First-principles data

At the MACE-MPA-0 (machine-learned potential) level, Ni₇Ag₂ in P6̄2m, #189 shows a bulk modulus B of 132 GPa.